DFT results

O vacancy next to 2 substitutional N on 2 neighboring O sites, near the interface of amorphous SiO$_2$ on amorphous InGaZnO$_4$, within non-crystalline InGaZnO$_4$, 2.2 Å from interface no. 1 by HISS (remark: one site in one model; the same calculation in HSE06 missed its lab check) → defect level (+2/+1) above E$_V$ of a-InGaZnO$_4$ 1.94 eV, defect level (+1/0) above E$_V$ of a-InGaZnO$_4$ 2.18 eV
Zn-on-Al substitutional defect near the amorphous Al$_2$O$_3$/amorphous InGaZnO$_4$ heterointerface, 0.0 Å deep in the a-InGaZnO$_4$ layer measured from interface 1, bonded to 5 O by HSE06 (remark: one site in one model; involves a charge at which the stack's own anions bond to each other; this method missed its lab check) → defect level (+1/-1) above E$_V$ of a-InGaZnO$_4$ 1.56 eV, E$_C$ − E$_t$ (+1/-1, a-InGaZnO$_4$) 1.06 eV, defect level (+1/-1) above E$_V$ of a-Al$_2$O$_3$ 1.18 eV, E$_C$ − E$_t$ (+1/-1, a-Al$_2$O$_3$) 4.26 eV
Ga-on-Hf substitutional defect near the amorphous HfO$_2$/amorphous InGaZnO$_4$ heterointerface, 2.0 Å deep in the a-HfO$_2$ layer measured from interface 2, bonded to 6 O by HISS (remark: one site in one model; a metastable level in HSE06; involves a charge at which the stack's own anions bond to each other; not converged with the cell's size; the same calculation in HSE06 missed its lab check) → defect level (+1/0) above E$_V$ of a-InGaZnO$_4$ 2.79 eV